First-principles data

BaSrHfTiO6 (P4/nmm), ε_biax = -2.25% in the (001) plane by LDA → calculated E_g 1.76 eV
tin(II) oxide (SnO), isolated sheet by HSEsol → calculated E_g 3.29 eV
zinc(II) chloride (ZnCl2), isolated sheet by HSE06 → calculated E_g 5.82 eV
TaWAl10 (P312), uniaxial [11-20] strain of +2.4% by LDA → calculated E_g 0.00 eV
Ga2AlBN4 (Pmm2) by rVV10 → calculated E_g 1.91 eV
PtAgCu4 (Pm) by TPSS → calculated E_g 0.00 eV
In3GaTe4 (I422), ε_biax = +0.75% in the (001) plane by PBEsol → calculated E_g 0.00 eV
half-Heusler ZrNiSn (F-43m) by PBEsol → calculated E_g 0.50 eV; vs experiment: band gap = 0.66 eV (half-Heusler, single crystal, ARPES)
In2GaAlN4 (P3m1) by PBE → calculated E_g 0.42 eV
VMoCl6 (P-31m), -1% biaxial strain in the (10-10) plane by LDA → calculated E_g 0.00 eV
Ga3Al3P5As (P3m1), ε_biax = +1% in the (0001) plane by HSE06@PBE → calculated E_g 2.04 eV
molybdenum(IV) telluride (MoTe2), isolated sheet by LDA → calculated E_g 1.24 eV
SrBaHf2O6 (P4/mmm) by optB88-vdW → calculated E_g 3.61 eV
HgSnSb2Te5 (P3m1), with the lattice vectors of HgGeSb2Te5 by LDA → calculated E_g 0.00 eV
tungsten(IV) telluride (WTe2), isolated sheet by PBE → calculated E_g 1.06 eV
Ge2Sc2O5 (P-3m1) by LDA → calculated E_g 0.88 eV
CsCl-type caesium iodide (Pm-3m) by PBE0@PBE → calculated E_g 5.46 eV; vs experiment: band gap = 6.4 eV (B2 (CsCl type), at zero pressure)
WMn (Cmmm), shear strain of +3.38% between the [100] and [001] directions by PBE → calculated E_g 0.00 eV
InCr2FeO4I4, isolated sheet by PBEsol (remark: not the ground state) → calculated E_g 0.00 eV
Zn2SSe (Amm2), with the lattice vectors of Sn2SSe by LDA → calculated E_g 0.00 eV
In2AsP (P3m1), +2% biaxial strain in the (0001) plane by rSCAN → calculated E_g 0.42 eV
rhombohedral Ba2BiSbO6, ε_biax = +0.8% in the (10-10) plane by HSE06@PBE → calculated E_g 2.89 eV
lonsdaleite germanium, ε_biax = +1.2% in the (0001) plane by HSE06 → calculated E_g 0.17 eV
PbCaSb4O12 (P-31m) by HSE06@PBE → calculated E_g 3.73 eV